Cr_Mo–H_ad complex in free-standing monolayer 2H-MoS2 by rev-vdW-DF2 → ground-state charge for electron chemical potential at midgap 0.00 e
Ta_W–H_ad complex in free-standing monolayer 2H-WS2 by dielectric-dependent range-separated hybrid r2SCAN → ground-state charge for electron chemical potential at midgap 0.00 e, upper end of the range of stable charges 0.00 e, most negative stable charge state -1 e
intralayer H interstitial in free-standing monolayer 2H-WSe2 by HSE06 → ground-state charge for electron chemical potential at midgap 1 e, upper end of the range of stable charges 1 e, most negative stable charge state 0.00 e